Ba2Sc2Sn2O in I4/mmm
functional: r2SCAN meta-GGA
Sn 5p orbital occupancy per atom: 3.8
normalized first moment of the occupied Sn 5p projected density of states about EF: -1.73 eV
O 2p orbital occupancy per atom: 5.1
normalized first moment of the occupied O 2p projected density of states about EF: -5.22 eV

ordered BaGa₀.₅Al₃.₅ in P4̄m2, #115
functional: r2SCAN meta-GGA
L* (CIELAB colour): 82
CIELAB red-green coordinate a*: 0.00
b* coordinate in CIELAB colour space: -4
chroma C*: 4